Computed values

Task: estimate the HSE06 hybrid DFT result for AlBN$_{2}$ in Pmn2$_{1}$, orthorhombic.
Answer: calculated bandgap 5.66 eV

Task: estimate the r2SCAN meta-GGA result for AuB in I4/mmm.
Answer: electron-phonon resistivity at 300 K 14.9 uOhm cm

Task: estimate the DFT (PBEsol) result for Y4Ti4Si3Ge in I4mm.
Answer: bulk elastic modulus 96 GPa

Q: What does mBEEF give for HfNiBi in F-43m (-1.5% biaxial strain in the (110) plane)?
A: The calculated bandgap is 0.00 eV.